DFT results

## Zr3N (space group Cmme, No. 67)
DFT (r2SCAN) results
absorption cross section per unit volume of a small sphere in water from 400 to 700 nm: 17 μm²/μm³
absorption cross section per unit volume of a small sphere in water from 700 to 1350 nm: 4.7 μm²/μm³